We ran RPBE on Ti on the Mo site at the (112)[1-10] symmetric tilt grain boundary in C11b MoSi2 (solute concentration at the boundary of 1 atom/0.82 nm²) (remark: not checked against measurements) and found that its minimum segregation energy over all sites, relative to a substitutional site in bulk MoSi2 (negative if bound) is -0.85 eV.